Formula; System; Method; Remark; H − H(separated reactants) at 298 K [kJ/mol]
intermediate in the gas-phase ligand metathesis Ga(CH3)3 + BH3 → GaH(CH3)2 + BH2CH3; S = 0, new bonds formed and old bonds not yet broken; r2SCAN-D4//ωB97X-D3(BJ); not checked against measurements; -126.8
reactant complex of the gas-phase reaction Hf(CH3O)3Cp + SiH3OH → Hf(OSiH3)(CH3O)2Cp + CH3OH; "singlet; second reactant: a molecular model of a lone silanol, in its smallest model; surface modeled: silica"; ωB97M-V//ωB97X-D3(BJ); not checked against measurements; -54.3
reactant complex of the gas-phase reaction Mo(MeCp)(CO)2(NO) + Si(OH)(NH2)3 → Mo(OSi(NH2)3)(CO)2(NO) + MeCpH; "singlet; second reactant: a molecular model of a silanol on nitride; surface modeled: silicon nitride; MeCpH: 1-methylcyclopentadiene"; ωB97M-V//ωB97X-D3(BJ); not checked against measurements; -28.9
the reactant complex of the gas-phase reaction Si(CH3)3(NHSi(CH3)3) + Si(OH)(CH3)(OSiH3)2 → Si(CH3)(OSiH3)2(OSi(CH3)3) + Si(CH3)3(NH2); "singlet; second reactant: a molecular model of a silanol beside a methyl; surface modeled: a low-k organosilicate"; r2SCAN-D4//ωB97X-D3(BJ); not checked against measurements; -43.1